First-principles data

compound  space group  system  functional  remark  WF [eV]
AuCoO2  R-3m, #166  (11-20) face, 4.3-Å-thick slab  r2SCAN meta-GGA  -  4.96
ScMnGe  P4/nmm  (100) surface, 9.5 Å film  HSE06 hybrid DFT  doubtful  3.99
Zr2TiVN4  R3m, #160  (11-20) face, 7.7-Å-thick slab  HSE03  -  2.91
Hf3PTe3  P21/m, #11  (010) face, 3.8-Å-thick slab  r2SCAN meta-GGA  -  4.25
Mg3La4Sc  P4/mmm, #123  (110) face, 5.5-Å-thick slab  DFT (PBEsol)  doubtful: the cells may differ in a second way, such as a distortion that only some of them made, so their differences needn't come from the stated change  2.99
V3W3Ge2  R32, #155  (10-10) face, 9.8-Å-thick slab  DFT (PBEsol)  -  4.31
Sc5CoAg4  P4/mmm, #123  (110) face, 9.2-Å-thick slab  r²SCAN+rVV10  -  3.66
MnNb2S6  -  neutral S vacancy (site 1 of 3) in a sheet, 27-atom cell  r2SCAN meta-GGA  not the ground state  5.48
TiNbMo2N4  P-6m2, #187  (11-20) face, 5.7-Å-thick slab  r2SCAN meta-GGA  -  3.58
Ta3WC3  R3m, #160  (11-20) face, 6.1-Å-thick slab  r²SCAN+SOC  -  4.10
Co3Si  Cmcm, #63  (010) face, 7.3-Å-thick slab  r2SCAN meta-GGA  -  4.77
NiAu2Zn2  -  (001) film, about 11 Å thick (on the ordered crystal's own axes), with Li for the outermost Zn  DFT (PBEsol)  -  3.31
IrRh2Pt  P4/mmm, #123  (110) face, 3.8-Å-thick slab  r²SCAN+SOC  -  5.51
Mo2Ge3  C2/m  (001) surface, 8.0 Å film  r2SCAN meta-GGA  -  4.69
Cu2Sb3  R-3c, #167  (10-11) face, 5.6-Å-thick slab  DFT (PBEsol)  -  4.55
CaMgPd  -  (100)-oriented slab, thickness ≈ 14 Å, Cd substituted for the outermost Mg  r2SCAN meta-GGA  -  3.86